## perovskite SrZrO3 with 1 Na for Sr and 1 F for O in 8 formula units, lowest arrangement found, stress-free, space group Pm, pseudocubic axes a ≤ b ≤ c
LDA results
remark: the same calculation in r2SCAN+rVV10 missed its lab check; the cell is polar, so this may be a frozen ferroelectric's response
a-axis soft-mode frequency: 84 cm⁻¹
soft phonon frequency for polarization along b: 226 cm⁻¹
polar soft-mode frequency ωSM along c: 142 cm⁻¹
Δε_soft/ε_ion along a: 0.11
soft-mode fraction of the ionic dielectric tensor component ε_ion,bb: 0.13
Δε_soft/ε_ion along c: 0.11

## the gas-phase silylation IrCl3 + SiH2Cl2 → Ir(SiHCl2)Cl2 + HCl
r2SCAN-D4//ωB97X-D3(BJ) results
remark: not checked against measurements; strong spin-orbit coupling is left out
H(TS) − H(separated reactants) at 298 K for triplet step 2 of 2: -71.5 kJ mol⁻¹

## adsorbate-free Cu(110), surface Cu atom (bonded to 11 Cu, and to Co of the adsorbate; 1.2 Å below the adsorbate-free surface's top heavy atom) beside the adsorbed product of the step CoCp(CO)2 → Co(C5H5)(CO)* + CO*, adsorbed at a surface density of 0.93 × 10¹⁴ per cm²
r2SCAN on r2SCAN+rVV10 geometries results
remark: the product may have lower forms
ground-state Bader charge of Cu: 0.00 e
q_Bader(Cu) with the core hole (hole charge included): 0.53 e

## GeSe2 (amorphous), reaction Ge-Se + HBr → Ge-Br + H-Se of one molecule with one Ge-Se bond, at one 2.51 Å bond picked as typical, with the attacked Ge bonded to 3 Se and 1 Ge, and the leaving Se to 3 Ge at angles of 105° and 111° to the bond, with the molecule beside it, before it reacts
r2SCAN+rVV10 results
remark: a learned potential made the glass
Bader charge on the attacked Ge atom: 0.74 e
Bader charge q(Se) of the leaving atom: -0.52 e
net atomic charge of the molecule's Br from Bader analysis: -0.28 e
Bader effective charge of the H atom that undergoes transfer: 0.19 e

## GaAs (F-43m) with Hg on 3.12% of the Ga sites (6.9×10²⁰ cm⁻³), periodic array of neutral dopants, at the undoped r2SCAN lattice, no spin-orbit coupling
TASK on r2SCAN geometries results
remark: the same calculation in HSE06 missed its lab check
calculated doping-induced band gap change between the host-like band edges: -0.133 eV

## initially bare Si(111), with adatoms and rest atoms (2×2), then modified (added H: 1.3 per nm²), recoil ejection of SiH from the surface, surface-normal impulse toward the vacuum on all of SiH, linked to the slab by 3 Si–Si bonds, its Si located 1.49 Å below the uppermost atom, 1.54 nm² cell at 0 K
r²SCAN results
remark: this method missed its lab check on differences between elements' cohesive energies
energy to remove a neutral SiH fragment to infinity without any relaxation: 6.97 eV

## F-43m GaP with [Si_Ga] = 1.5×10²¹ cm⁻³ (6.25% of Ga sites), periodic neutral impurities, r2SCAN lattice of the undoped host, spin-orbit coupling neglected
LAK on r2SCAN geometries results
remark: not checked against measurements
doping-induced valence band edge shift (aligned at the host cores): -0.111 eV
retained spectral weight at the valence band maximum (VBM): 97 %
Si character of the VBM: 0.7 %
ΔE_CBM (doped minus undoped, host cores aligned): -0.159 eV
spectral weight retained by the conduction band edge: 95 %
Si character at the bottom of the conduction band: 6.1 %

## thermal ALD of Ni on Ni(111) from NiCp(NO), then H2O2, doses: 10 Pa for 2 s then 100 Pa for 10 s, with 5 s purges
a mean-field microkinetic model on optB88-vdW//rev-vdW-DF2 (worse than guessing on published processes) results
remark: this model missed its lab check; the model has no sink for the precursor's carbon, so any that stays limits growth; no sign that the precursor is stable
upper bound of the ALD temperature window, 50–400 °C scan: 400 °C

## thermal ALD of CuAl on Al/Cu-terminated η2-CuAl(001) (axes b < c < a) from [CuI]3, then AlCl3, then H2, doses: 10 Pa for 2 s then 100 Pa for 10 s then 100 Pa for 10 s, with 5 s purges
a mean-field microkinetic model on rev-vdW-DF2 (worse than guessing on published processes) results
remark: this model missed its lab check; growth may be false or begin too cold, as the functionals may put it too far downhill; growth from the precursor alone may be false; saturation is unsure, as dense layers rebuild the surface; by-products leave only because the model's crowding weakens their binding; unlimited, CVD-like growth from an endless supply of gas, off the film's composition
net Al deposition per ALD cycle at 200 °C: 0.00 atoms/nm²
net Cu deposition per ALD cycle at 200 °C: 330 atoms/nm²
net Al deposition per ALD cycle at 300 °C: 0.00 atoms/nm²
net Cu deposition per ALD cycle at 300 °C: 12000 atoms/nm²
net Al deposition per ALD cycle at 400 °C: 0.00 atoms/nm²
net Cu deposition per ALD cycle at 400 °C: 130000 atoms/nm²

## pristine Ge(100) in the p(2×2) asymmetric-dimer structure, one impact of a neutral 15 eV Ar atom, normal incidence, impact parameter 1.00 Å to Ge (1.6 Å below the top) and 1.57 Å to another Ge (3.0 Å below the top), slab at 0 K
r2SCAN molecular dynamics results
remark: not checked against measurements; one trajectory, not a mean
number of target bonds broken and not re-formed: 0.00

## fluorinated Al2O3(0001) (α phase) with bridging F at 15.3 per nm², recoil ejection of O from the surface, kick 25° from the outward normal at a random open azimuth to the O atom with 4 O-Al bonds to the surface, 2.07 Å below the highest atom, 1.37 nm² cell at 0 K, single trajectory after a 20.51 eV recoil
r2SCAN molecular dynamics results
elevation of O relative to its starting height at an elapsed time of 4.08 fs: 0.57 angstrom
elevation of O relative to its starting height at an elapsed time of 8.01 fs: 1.03 angstrom
elevation of O relative to its starting height at an elapsed time of 14.11 fs: 1.53 angstrom
elevation of O relative to its starting height at an elapsed time of 23.73 fs: 2.01 angstrom
elevation of O relative to its starting height at an elapsed time of 37.56 fs: 2.55 angstrom
elevation of O relative to its starting height at an elapsed time of 51.92 fs: 3.06 angstrom

## wurtzite aluminium nitride (P63mc), S_N-Zr_Al, charge 0, spin 1, about C3v symmetry, nucleus: Al with 4 N at 1.83 to 1.91 Å, 3.2 Å from the atom with the most spin, mean of 6 alike
PBEsol on HSE06 geometries results
remark: the isotropic part lacks core polarization
isotropic hyperfine parameter a for ²⁷Al: 4.39 MHz
b(²⁷Al) = (A∥ − A_iso)/2: -0.57 MHz